DFT results

| Crystal | Symmetry | Theory | Result |
|---|---|---|---|
| CrZn2Ga | P4/mmm, No. 123 | DFT (r2SCAN) | Vzz(Cr) -0.77 ×10²¹ V/m²; ηQ(Cr) 0.79; absolute value of the nuclear quadrupole coupling constant of chromium 2.80 MHz; highest-frequency Cr NQR line 1.54 MHz; Vzz(Zn) 2.31 ×10²¹ V/m²; ηQ(Zn) 0.37 |
| NbCoPt6 | C2/m, No. 12 | DFT (r2SCAN) | Vzz(Nb) 0.85 ×10²¹ V/m²; ηQ(Nb) 0.88; absolute value of the nuclear quadrupole coupling constant of niobium 6.57 MHz; highest-frequency Nb NQR line 1.02 MHz; Vzz(Co) -4.67 ×10²¹ V/m²; ηQ(Co) 0.21 |
| CsYMgSe3 | Cmcm | r²SCAN+rVV10 | Vzz(Mg) -1.25 ×10²¹ V/m²; ηQ(Mg) 0.20; absolute value of the nuclear quadrupole coupling constant of magnesium 6.02 MHz; highest-frequency Mg NQR line 1.79 MHz |
| TiAuSi2 | Cmcm | DFT (r2SCAN) | Vzz(Ti) -2.61 ×10²¹ V/m²; ηQ(Ti) 0.42; absolute value of the nuclear quadrupole coupling constant of titanium 15.6 MHz; highest-frequency Ti NQR line 3.29 MHz |
| Mg5PdPt6 | Immm, No. 71 | DFT (r2SCAN) | Vzz(Pd) -3.29 ×10²¹ V/m²; ηQ(Pd) 0.35; absolute value of the nuclear quadrupole coupling constant of palladium 52.5 MHz; highest-frequency Pd NQR line 15.4 MHz |
| ZrAu6Zn | C2/m, No. 12 | DFT (r2SCAN) | Vzz(Zr) 2.22 ×10²¹ V/m²; ηQ(Zr) 0.89; absolute value of the nuclear quadrupole coupling constant of zirconium 9.44 MHz; highest-frequency Zr NQR line 2.54 MHz; Vzz(Zn) -2.84 ×10²¹ V/m²; ηQ(Zn) 0.35 |
| C4H8ClN3O | P21/c, No. 14 | r²SCAN+rVV10 | Vzz(O) -15.2 ×10²¹ V/m²; ηQ(O) 0.04; absolute value of the nuclear quadrupole coupling constant of oxygen 9.41 MHz; highest-frequency O NQR line 2.82 MHz; Vzz(Cl) -2.77 ×10²¹ V/m²; ηQ(Cl) 0.96 |
| YCoSn2 | Immm, No. 71 | DFT (r2SCAN) | Vzz(Co) -2.75 ×10²¹ V/m²; ηQ(Co) 0.71; absolute value of the nuclear quadrupole coupling constant of cobalt 27.9 MHz; highest-frequency Co NQR line 5.66 MHz |
| Sc2SiO4(CO3) | P-1, No. 2 | DFT (r2SCAN) | Vzz(Si) 1.78 ×10²¹ V/m²; ηQ(Si) 0.64; Vzz(C) 3.08 ×10²¹ V/m²; ηQ(C) 0.18 |
| EuFe4Sb12 | Im-3, No. 204 | DFT (r2SCAN) | Vzz(Eu) 0.00 ×10²¹ V/m²; Vzz(Fe) 4.72 ×10²¹ V/m²; ηQ(Fe) 0.00; Vzz(Sb) -17.6 ×10²¹ V/m²; ηQ(Sb) 0.40; absolute value of the nuclear quadrupole coupling constant of antimony 231 MHz |
| SrAuIn5 | P4/mmm, No. 123 | DFT (r2SCAN) | Vzz(Sr) 1.36 ×10²¹ V/m²; ηQ(Sr) 0.00; absolute value of the nuclear quadrupole coupling constant of strontium 10.0 MHz; highest-frequency Sr NQR line 1.67 MHz |
| AgNiF5 | C2/c, No. 15 | r²SCAN+U | Vzz(Ag) -21.4 ×10²¹ V/m²; ηQ(Ag) 0.17; Vzz(Ni) -4.41 ×10²¹ V/m²; ηQ(Ni) 0.19; absolute value of the nuclear quadrupole coupling constant of nickel 17.3 MHz; highest-frequency Ni NQR line 8.70 MHz |